{"formula": "bixbyite Y2O3", "case": "H_{i}–v_{Y} complex, charge -1, spin 1/2, on the Y site with 6 O at a mean 2.28 Å, about C1 symmetry, nucleus: Y with 6 O at 2.21 to 2.35 Å, 2.34 Å from the atom with the most spin", "xc": "DD-PBE0 on HSE06 geometries", "remark": "this charge is never the stable one; the isotropic part lacks core polarization", "isotropic hyperfine constant a of yttrium-89 [MHz]": 6.28, "anisotropic ⁸⁹Y hyperfine parameter b (A∥ = a + 2b) [MHz]": 0.18}